Within r2SCAN+rVV10, the reaction H* + H* → H2(g) (recombinative desorption) at two top atoms that face each other across a trough (Ge-H and Ge-H) on H/Si(110) (cell cross-section 1.25 nm² parallel to the surface) is found to have a TS distance between the two H atoms that become bonded of 0.77 Å, a R(Ge-H) in the transition-state geometry, shorter of the two bonds broken of 2.49 Å, a transition-state interatomic distance of the Ge–H bond broken in the reaction, larger of two values of 2.51 Å and a lower bound on the magnitude of the imaginary frequency at the transition state of 266 cm-1.